CrO₂₄Sr₇Ta₄V₄ in No. 1; r2SCAN+U; formation energy -3.12 eV/atom
Li3B3C20 in Pm-3n; r2SCAN; formation energy 0.19 eV/atom
ScIn3O6 in Ia-3; HSE06; formation energy -2.13 eV/atom
Pt6Ag2Sn8H in Amm2, no spin; r2SCAN; formation energy -0.32 eV/atom
Nb₃Fe₃Al₂ intermetallic in No. 166; r2SCAN; formation energy -0.21 eV/atom
copper zinc telluride CuZn₃₂Te₃₂ in No. 160; r2SCAN; formation energy -0.52 eV/atom
lanthanum nickel indium nitride La₄₇Ni₁₅InN in No. 8; r2SCAN; formation energy -0.20 eV/atom
rubidium indium hafnium oxide RbInHfO₄ in No. 11; r2SCAN; formation energy -2.62 eV/atom
strontium magnesium bromide SrMg₂Br₆ in No. 162; r2SCAN; formation energy -1.92 eV/atom
lead indium oxide PbIn₁₅O₂₄ in No. 148; HSE06; formation energy -1.57 eV/atom
Au4AlO2 in R-3m; r2SCAN; formation energy -1.16 eV/atom
GeTe₂Y₃ in No. 139; r2SCAN; formation energy -1.45 eV/atom